DFT results

A slab cut parallel to the (001) plane of WAl intermetallic (about 11 Å thick, with Ni for the outermost Al) was studied in LDA, where its E_vac − EF equals 4.48 eV.

Within vdW-DF-cx, the (11-20) surface plane of YInSn intermetallic (space group P3m1) (4.6 Å film) is found to have a theoretical energy band gap of 0.00 eV.

BaYbLuNiO₅ (space group Imm2) was studied in v2-sregTM (remark: 4f moments left out), where its magnetization M equals 0.22 μB/atom.

Within PBEsol, the tungsten molybdenum aluminum nitride WMoAl₂N₄ (space group P3m1) is found to have a bulk modulus K of 246 GPa.

A cadmium substitutional on aluminum in MgLaPt₄Al₂ intermetallic (space group R-3m) (1 in 8) was studied in HSE06, where its ΔE_sub equals 1.67 eV.

Within r2SCAN+SOC, a neutral Zn vacancy (site 5 of 5) in Ca2PdZn7 (space group P-4m2) (30-atom cell, from the pure elements) (remark: doubtful: it includes the strain energy of another functional's geometry) is found to have a formation energy E_f of 0.84 eV.

Ni₅Pd₃Cu₄Sn₄ intermetallic (space group Pmmm) was studied in HSEsol+SOC, where its volume equals 13.5 A^3/atom.

The (010) surface plane of WIrRh intermetallic (space group P2₁/m) (10.8 Å film) was studied in PBEsol, where its specific surface energy equals 2.91 J/m2.

Within HSE06, the holmium copper arsenide HoCuAs₂ (space group P4/nmm) is found to have a theoretical energy band gap of 0.00 eV.

Within r²SCAN, the zirconium molybdenum germanide ZrMoGe (space group Pnma) is found to have a lattice parameter a of 7.040 Å, a b lattice parameter of 3.569 Å, a cell parameter along the c axis of 8.348 Å, a calculated density of 8.227 g/cm³, an average distance from each atom to its closest neighbor of 2.645 Å and an avg. distance from Zr to its 15 NNs of 3.144 Å.

Within PET-OMat-S (machine-learned potential), Ge₄S₂SeTe (space group R3m) is found to have an E_form of -0.17 eV per atom.

The (100) surface plane of Si₃Ge₂Sn (space group I-4m2) (8.0 Å film, hydrogen-capped) was studied in HSE06, where its EA equals 3.32 eV.

Within PBEsol, Hf6CuZn5 (space group Immm) is found to have a density of electronic states g(E) within roughly 0.4 eV on either side of the Fermi level of 0.690 states/eV per atom, a Voigt–Reuss–Hill shear modulus of 46.29 GPa, a Young's modulus (Voigt–Reuss–Hill average) of 124.1 GPa, a Poisson's ratio (Voigt–Reuss–Hill average) of 0.340, a polycrystalline longitudinal sound velocity of 4.025 km s⁻¹ and an isotropic aggregate VS of 1.981 km s⁻¹.

A platinum substitutional on gold (site 2 of 3) in YPd₄Au₃ intermetallic (space group Pmma) (1 in 12) was studied in MS0 (remark: doubtful: it includes the strain energy of another functional's geometry), where its ΔE_sub equals 0.20 eV.

Within PBEsol, the calcium yttrium lutetium oxide CaYLuO₄ (space group Cmc2₁) is found to have a hole conductivity effective mass (directional harmonic mean) of 1.361 m_e and an energy of mixing ΔE_mix (reference states: CaLu₂O₄ and CaY₂O₄, both in space group Cmcm) of 0.722 meV/atom.

A titanium substitutional on molybdenum (15-fold site) in Mo₄Ni₃ intermetallic (space group Cmmm) (1 in 16) was studied in PBEsol, where its density of electronic states g(E) within roughly 0.4 eV on either side of the Fermi level equals 1.123 states/eV per atom.

the zirconium gallium selenide Zr₂GaSe₄ (space group P2/m) was studied in r²SCAN, where its density of electronic states g(E) within roughly 0.4 eV on either side of the Fermi level equals 0.331 states/eV per atom.

Neutral cobalt on the aluminum site in CoAl₂TeO₈ (space group Cmmm) (24-atom cell, from the pure elements) was studied in MS0 (remark: doubtful: it includes the strain energy of another functional's geometry), where its formation energy E_f equals 4.23 eV.

ordered W₀.₅Mo₀.₅Pt₂ (space group P4/mmm) was studied in EAM (force field) (remark: without LO-TO splitting), where its highest Γ-point phonon frequency equals 181 cm⁻¹.

Within LDA, a (110) film of CoPt5 (about 8 Å thick ({100} on the underlying cubic axes)) is found to have an E_vac − EF of 5.60 eV.

A chlorine substitutional on selenium (site 1 of 2) in Cd₅SSe₂Te₂ (space group Cm) (1 in 6) was studied in TASK, where its theoretical maximum bandgap in the neighbourhood of the Fermi energy equals 1.685 eV and its theoretical energy gap between occupied and unoccupied states equals 0.000 eV.

Within r²SCAN, the (110) surface of Ga3As2Sb (space group Cmc21) (8.1 Å film) is found to have a specific surface energy of 0.54 J/m2.

Within r²SCAN, an atomically thin sheet of ordered W₀.₅Mo₀.₅Te₂ (space group Cmm2) (1 layer) is found to have a hole conductivity effective mass (directional harmonic mean) of 0.497 m_e.

Sb substituting for Te (site 7 of 8) in Hg10SSeTe8 (space group P1) (1 in 16) was studied in r²SCAN (remark: doubtful: the moment doesn't fit the electron count, so bands are partly filled on this k-mesh), where its theoretical energy gap between occupied and unoccupied states equals 0.000 eV.

Within HISS, the neutral sulfur vacancy in a sheet of ordered NiSe₁.₅S₀.₅ (36-atom cell) is found to have a theoretical energy gap between occupied and unoccupied states of 0.104 eV.

The neutral lanthanum vacancy (6-fold site) in La₅Ga₂Sn intermetallic (space group I4/mcm) (32-atom cell) was studied in HSE06, where its density of electronic states g(E) within roughly 0.4 eV on either side of the Fermi level equals 0.714 states/eV per atom.

Within PBEsol, the (001) surface plane of cobalt indium oxide Co₄InO₈ (space group F-43m) (12.2 Å film) (remark: doubtful) is found to have an E_vac − EF of 5.43 eV.

The (11-20) surface plane of Sc₄Ag₂CuAl intermetallic (space group R-3m) (7.1 Å film) was studied in HISS, where its density of electronic states g(E) within roughly 0.2 eV on either side of the Fermi level equals 0.617 states/eV per atom.

Within PBEsol, a slab cut parallel to the (100) plane of strontium gold phosphide SrAuP (about 8 Å thick (on the ordered crystal's own axes)) is found to have an E_vac − EF of 3.18 eV.

A neutral Ca-on-Al antisite in CaMg8Al4 (space group C2/m) (26-atom cell) was studied in r²SCAN, where its average nearest-neighbor outward relaxation at the defect site equals 0.126 Å and its maximum host-atom displacement equals 0.172 Å.

Within r2SCAN+D3(BJ)-ATM, the (11-20) surface plane of In₂Ga₂PSb₃ (space group P3m1) (10.8 Å film) is found to have a specific surface energy of 0.52 J/m2.

Within r²SCAN, a slab cut parallel to the (11-20) plane of yttrium carbide Y₃C₂ (about 7 Å thick, with Lu for the outermost Y) is found to have an E_vac − EF of 2.71 eV.